Calculations on silver [Fm3̄m] (under biaxial strain of +1.5% in the (001) plane) with r²SCAN (remark: doubtful: the k-mesh, or the interpolation on it, may be too coarse) yield an electron-phonon resistivity at 300 K of 1.8 μΩ cm. In experiments on unstrained Ag (Fm-3m), the resistivity is 1.6 μΩ cm (300 K).